DFT results

| Compound | Space group | Method | Remark | Enthalpy of formation [eV atom⁻¹] | observed |
|---|---|---|---|---|---|
| InAuSb2 | P3m1 | DFT-PBEsol | - | 0.1 | - |
| LaBi2 | Cmce | PW91 | - | -0.7 | - |
| B2NP | R3m | PET-OMAD-S (machine-learned potential) | - | -0.4 | - |
| ordered Hf0.5Zr0.5SiO4 | Pmmm | DFT (r2SCAN) | - | -3.0 | - |
| HoCo5Ga | Pnma | DFT-PBE | - | -0.2 | - |
| epsilon-FeSi-type NiSi | - | DFT (r2SCAN) | doubtful: it includes the strain energy of another functional's geometry | -0.4 | NiSi (Pnma): formation enthalpy -85.3 kJ/mol (298 K) |
| Cs4BiSbCl12 | P-3m1 | DFT (r2SCAN) | doubtful: it includes the strain energy of another functional's geometry | -1.6 | - |
| CsMgFeF6 | Imma | PBE+U | - | -3.2 | - |
| Ba4PbO5 | I4/mmm | SevenNet-0 (machine-learned potential) | - | -2.3 | - |
| rock-salt TiC | Fm-3m | DFT-PBE | - | -0.9 | formation enthalpy -43.9 kcal/mol, or -0.952 eV/atom (B1, 298 K) |
| MnCoNiGe | F-43m | MACE-MPA-0 (machine-learned potential) | - | -0.2 | - |
| KCrMnO4 | Pnma | PBE+U | - | -2.0 | - |